Computed values

SrMgZn (P4/nmm)
functional: r2SCAN
permittivity at 633 nm (ε1): -10
permittivity at 633 nm (ε2): 9.5

Cs3Pb2I4Cl3 (Imm2)
functional: r²SCAN+rVV10
energy above hull: 41 meV/atom
cohesive energy: 3.05 eV/atom
density: 4.40 g/cm³
formation energy with spin-orbit coupling: -1.478 eV/atom

LaNi₂Ir (R3m)
functional: r2SCAN
mean Bader charge (La): 1.54 e
mean Bader charge (Ni): -0.23 e
mean Bader charge (Ir): -1.07 e

Cs₃GaSe₃ (C2/m)
functional: r²SCAN+rVV10
volume: 38.0 Å³ per atom

Gd6IrCl10 (P-1)
functional: r²SCAN+rVV10
distance to the next valence band of its spin: 0.24 eV

Mg₈AgIn₂ (P4/mmm)
functional: r2SCAN
unscreened plasma energy of free electrons: 6.44 eV
least unscreened plasma energy over polarisations: 6.08 eV
lowest plasmon: 10.82 eV
plasmonic quality −ε1/ε2 at 633 nm: 1.6
sunlight absorbed by an opaque piece: 17 %
daylight through a 10 nm film: 18 %

TaV₂Ga₂ (C2/m)
functional: r2SCAN
electrons per atom (filled shells, Ga 4p): 2.4
band centre from the Fermi level (filled shells, Ga 4p): -3.22 eV

CdUBr₆ (C2/m)
functional: r²SCAN+rVV10
volume: 33.7 Å³ per atom